Simulation summary

Task: estimate the r2SCAN result for As substituting for Sb (site 3 of 3) in La2Ir3AgSb4 (space group C222) (1 in 12).
Answer: a-axis lattice constant 6.560 Å, unit-cell parameter b 6.554 Å, unit-cell parameter c 10.38 Å, mean dopant–neighbour distance over the 5 closest atoms 2.533 Å and volume change per atom -1.100 %

Q: What does LDA give for a sheet of Pd3NiSe8 (space group C2/m) (2 layers)?
A: The DOS near E_F (about ±0.2 eV) is 0.436 states/eV per atom.

Q: What does LDA give for Ca2Y4AlGaO2 (space group I4/mmm)?
A: The K_0 is 87 GPa.

Q: What does rVV10 give for triclinic TaReS4 (space group P-1)?
A: The DOS near E_F (about ±0.4 eV) is 0.354 states/eV per atom.

Task: estimate the HSE06 result for Hg(Ga) (site 1 of 5) in orthorhombic InGa5P2As4 (space group Pmm2) (site fraction 1/10) (remark: doubtful: it includes the strain energy of another functional's geometry).
Answer: substitution energy 2.1 eV

Task: estimate the v2-sregTM result for the (10-11) surface plane of hexagonal HfMn6Sn6 (space group P6/mmm) (film thickness 12.2 Å).
Answer: work function φ 4.4 eV

Q: What does r2SCAN give for neutral B(Ni) in tetragonal HfNi2B2 (space group I4/mmm) (25-atom host supercell)?
A: The average outward displacement of the defect's nearest neighbors is -0.058 Å and the max. displacement of host atoms is 0.064 Å.

Task: estimate the HSE06+D3 result for a sheet of trigonal Sn2TeS6 (space group P-31m) (1L).
Answer: calculated minimum vertical band gap 2.431 eV

Q: What does HSE06 give for the (100) surface plane of tetragonal Pt3In (space group I4/mmm) (film thickness 4.1 Å)?
A: The work function φ is 5.0 eV.

Q: What does HISS give for the (100) surface plane of orthorhombic MgGaNO (space group Pca21) (film thickness 5.6 Å)?
A: The calculated E_g is 3.6 eV.

Task: estimate the rMS-RPBEl result for a neutral Si vacancy (next to 6 Ru and 3 Zr) in ZrRuSi (space group Cc) (36-atom cell, from the pure elements) (remark: doubtful: it includes the strain energy of another functional's geometry).
Answer: E_form 3.1 eV

Q: What does r2SCAN give for Sb substituting for Ge in Ni5Ge3 (space group P63/mcm) (1 in 12)?
A: The a-axis lattice constant is 6.896 Å, the unit-cell parameter c is 4.867 Å, the mean dopant–neighbour distance over the 9 closest atoms is 2.550 Å and the volume change per atom is 2.316 %.

Task: estimate the PBEsol result for Ti(Ta) in tetragonal Ta4AlSi (space group I422) (site fraction 1/16).
Answer: DOS near E_F (about ±0.4 eV) 0.613 states/eV per atom

Task: estimate the PET-MAD-S 1.6 (machine-learned potential) result for rhombohedral Hf3SnS8 (space group R-3m).
Answer: mean atomic volume 23 Å³/atom

Task: estimate the r2SCAN result for tetragonal BaPtIn5 (space group P4/mmm).
Answer: a-axis lattice constant 4.844 Å and unit-cell parameter c 7.849 Å

Q: What does optPBE-vdW give for tetragonal V2CoNiSi2 (space group P-4m2)?
A: The DOS near E_F (about ±0.4 eV) is 1.146 states/eV per atom.